Calculated properties

optB86b-vdW on r2SCAN geometries run on titanium monosilicide in Pnma, dissolved Ni, chemical potentials bounded by the elemental phases or spontaneous vacancy formation, competing compounds not considered (remark: the same calculation in r2SCAN missed its lab check) finished: equilibrium activation energy for diffusion by the Ti vacancy mechanism, relative to its most stable site (Ti-rich limit) = 9.02 eV, equilibrium E_a for Ti-vacancy-assisted diffusion from the ground-state site, Si-rich = 4.49 eV